| compound | space group | case | functional | remark | computed band gap [eV] | observed |
|---|---|---|---|---|---|---|
| wurtzite MgO | P63mc | -1.5% biaxial strain in the (11-20) plane | GGA-PBEsol | - | 3.4 | unstrained MgO (Fm-3m): band gap 7.8 eV (direct) |
| hafnium platinum sulfide (HfPtS4) | P2/m | - | HSE06@PBE | - | 1.3 | - |
| Si3C2Ge | Imm2 | -1.6% uniaxial strain parallel to [100] | GGA-PBEsol | - | 0.0 | - |
| copper thallium selenide (Cu2TlSe2) | I4/mmm | +3% uniaxial strain parallel to [100] | r²SCAN | - | 0.0 | - |
| AlBNP | P-6m2 | -2% uniaxial strain parallel to [11-20] | HSE06@PBE | - | 0.4 | - |
| Ga4TeSeS2 | P3m1 | +2% uniaxial strain along [1-100] | LDA | - | 0.0 | - |
| hafnium zirconium sulfide (HfZr3S8) | P-4m2 | - | WC | - | 0.8 | - |
| indium telluride (InTe) | - | two-dimensional structure, biaxial in-plane strain ε = +1% | HSE03 | - | 1.6 | - |
| PdTeSe | P21/c | +1.6% uniaxial strain parallel to [001] | GGA-PBEsol | - | 0.0 | - |
| NbW2CN2 | Cm | biaxially strained by +1.5% in the (001) plane, cell otherwise fixed | WC | - | 0.0 | - |
| In3AlGaN2P3 | Cm | constrained to the In3AlGaN2As3 lattice | HSEsol | - | 0.0 | - |
| hafnium tantalum nitride (HfTaN2) | P-3m1 | - | GGA-PBE | - | 0.0 | - |
| gold copper oxide (Au3Cu5O4) | C2 | - | PBEsol+U+D3(BJ) | - | 0.4 | - |
| TiN | F-43m | - | WC | - | 0.0 | TiN (rock-salt (B1), Fm-3m): band gap 0 eV (a metal, no gap) |
| zirconium vanadium ruthenium silicide (Zr2VRu3Si3) | Amm2 | sheared by +1.8% between the [100] and [010] axes | GGA-PBE | - | 0.0 | - |
| magnesium zinc oxide (MgZnO2) | Pm | - | HSE06 | - | 3.4 | Mg0.5Zn0.5O (alloy): band gap 4.5 eV (film) |
| barium strontium hafnium oxide (BaSrHf2O6) | P4/mmm | (001) biaxial strain, ε = +1% | HSE06@PBE | - | 5.3 | - |
| cadmium gold antimonide (CdAuSb) | P4/nmm | at a pressure of 2 GPa | LDA | - | 0.0 | - |
| FePtNi6 intermetallic | Pmm2 | (001) biaxial strain, ε = +1.5% | GGA-PBEsol | - | 0.0 | - |
| HfRu2IrO8 | C2/m | +2.4% uniaxial strain along [100] | LDA | - | 0.0 | - |
| GeC | F-43m | on the lattice of SiC | GW (G0W0@PBE) | - | 2.3 | - |
| Ba2HfZrO6 | P4/mmm | - | GGA-PBE | - | 3.4 | - |
| CrSnTe3 | R-3 | - | TASK | doubtful: the gap is so narrow that the bands may be crossed or inverted | 0.1 | - |
| hafnium zirconium niobium oxide (HfZr2NbO8) | P-4m2 | - | r²SCAN | - | 0.0 | - |